DFT results

At the ωB97M-V//ωB97X-D3(BJ) level, the gas-phase dissociative ionization e⁻ + GeBrI → GeBr⁺ + I + 2 e⁻ (remark: not checked against measurements) shows a thermodynamic threshold energy at 0 K of 9.87 eV. According to DLPNO-CCSD(T)/CBS//B3LYP-D4 plus ωB97M-V/SMD solvation with no outer waters and a literature proton hydration energy, the protolytic equilibrium [Cu(OH)3(H2O)] ⇌ [Cu(OH)4]⁻ + H⁺ in aqueous medium (remark: the same calculation in ωB97M-V/SMD missed its lab check; the method's mean absolute error on like measurements is 4.4 log units; a large T1 diagnostic) has an acid dissociation constant (pKa) at 25 °C of 5.1. According to HSE06, B on O's site in alpha-Al2O3 (R-3c) (remark: an unsure finite-size correction; the host's gap may be too narrow) has a (3+/5+) defect level above the top of the valence band of 2.38 eV and a (3+/5+) defect level below the bottom of the conduction band of 5.73 eV. According to harmonic transition-state theory on rev-vdW-DF2, the reaction Ti(C2H5)(CH3)Cl2* → Ti(CH3)Cl2* + C2H5* on Al-terminated Al3Ti(110) (remark: this method missed its lab check on barriers) has a base-10 logarithm of the forward reaction rate constant in s⁻¹ at 200 °C of 8.0, a base-10 logarithm of the forward reaction rate constant in s⁻¹ at 300 °C of 9.1, a base-10 logarithm of the forward reaction rate constant in s⁻¹ at 400 °C of 9.9 and a log10 of the reverse reaction rate per site in s⁻¹ at unit coverages and 300 °C of 10.0.